At the hybrid DFT (HSE06) level, ScCuEuTe3 (space group Cmcm, No. 63) shows a maximum local moment m_max of 6.96 μB and a volume magnetization μ0M of 0.49 T. At the r2SCAN+U level, TcCoLi2O4 (space group P-1, No. 2) shows a maximum local moment m_max of 2.59 μB, a volume magnetization μ0M of 0.47 T and a FM stabilisation energy against the most favourable competing order of -116 meV per magnetic atom. According to r2SCAN+U, FeMnO3 (space group C2/c, No. 15) has a maximum local moment m_max of 3.84 μB, a volume magnetization μ0M of 0.00 T and a FM stabilisation energy against the most favourable competing order of -119 meV per magnetic atom. According to DFT (r2SCAN), GaRh4Mn2Ge (space group P4/nmm, No. 129) has a maximum local moment m_max of 3.84 μB, a volume magnetization μ0M of 0.98 T, an abs(P(EF)) of 53 % and a FM stabilisation energy against the most favourable competing order of 89 meV per magnetic atom. According to DFT (r2SCAN), Ni2SrO4Br (space group P21/m, No. 11) (remark: the magnetic order is undecided) has a maximum local moment m_max of 0.81 μB, a volume magnetization μ0M of 0.09 T and a FM stabilisation energy against the most favourable competing order of 0.0 meV per magnetic atom. According to r2SCAN+U, VMnMgF6 (space group P42nm, No. 102) has a maximum local moment m_max of 4.25 μB, a volume magnetization μ0M of 0.21 T and a FM stabilisation energy against the most favourable competing order of -9.8 meV per magnetic atom. According to DFT (r2SCAN), Gd2Th3O9 (space group P-3m1) has a maximum local moment m_max of 6.85 μB, a volume magnetization μ0M of 0.00 T and a FM stabilisation energy against the most favourable competing order of -1 meV per magnetic atom. According to DFT (r2SCAN), BeNiU (space group Pnma, No. 62) has a maximum local moment m_max of 1.70 μB, a volume magnetization μ0M of 0.00 T, an abs(P(EF)) of 0.0 % and a FM stabilisation energy against the most favourable competing order of -14 meV per magnetic atom.